Computed values

With revPBE+D3(BJ), we obtain for Ba₂AgSb in Fm3̄m (shear strain of +3.38% between the [110] and [001] directions) a strain energy per atom of 2.828 meV atom⁻¹ and a σ_shear of 0.804 GPa.

With PET-OMat-S (machine-learned potential), we obtain for LaYO3 in Cm (-1% biaxial strain in the (001) plane) a strain energy per atom of 2.316 meV atom⁻¹ and a mean in-plane stress σ∥ (positive = tensile) of -2.389 GPa.

With SevenNet-l3i5 (machine-learned potential), we obtain for Pr₂TiAlO₆ in R3̄ (uniaxially strained by +1% along [0001]) a strain energy per atom of 0.693 meV atom⁻¹ and a uniaxial stress (tension positive) of 1.866 GPa.

With AM05, we obtain for CuAu-I-type Ga₂SbAs ((100) in-plane biaxial strain of +1.6%) a strain energy per atom of 4.751 meV atom⁻¹ and a mean in-plane stress σ∥ (positive = tensile) of 1.887 GPa.

With PBE+D4, we obtain for In2BAlN4 in I-4 (+2% biaxial strain in the (001) plane) a strain energy per atom of 6.328 meV atom⁻¹ and a mean in-plane stress σ∥ (positive = tensile) of 4.404 GPa.

Calculations on FeCoO₂ in P2/m (-2.25% biaxial strain in (100), no Poisson relaxation) with DFT (PBEsol) (remark: doubtful) yield a strain energy per atom of 14.34 meV atom⁻¹.

With BLYP, we obtain for wurtzite ZnO in P63mc (-3% biaxial strain in the (0001) plane) a strain energy per atom of 17.05 meV atom⁻¹ and a mean in-plane stress σ∥ (positive = tensile) of -6.849 GPa.

Calculations on CuZn₃O₄ in C2/m (-1.5% biaxial strain in (001), no Poisson relaxation) with DFT-LDA (remark: doubtful) yield a strain energy per atom of 6.449 meV atom⁻¹.

With MACE-MPA-0 (machine-learned potential), we obtain for FeNiB₂ in P2₁/m (uniaxially strained by +0.75% along [100]) a strain energy per atom of 0.433 meV atom⁻¹ and a uniaxial stress (tension positive) of 2.304 GPa.

With PBE+D3(BJ), we obtain for HfZrVTe₆ in P3m1 (uniaxially strained by +1.5% along [11̄00]) (remark: doubtful) a strain energy per atom of 0.913 meV atom⁻¹.

Calculations on a sheet of SbInSe₂Te (+1% equibiaxial in-plane strain) with DFT (PBEsol) yield a strain energy per atom of 1.494 meV atom⁻¹ and an average in-plane stress (tensile positive) of 0.836 N/m.

Calculations on Ge₅Si₃ in Cm ((001) in-plane biaxial strain of +2%) with r2SCAN meta-GGA yield a strain energy per atom of 9.065 meV atom⁻¹ and a mean in-plane stress σ∥ (positive = tensile) of 3.358 GPa.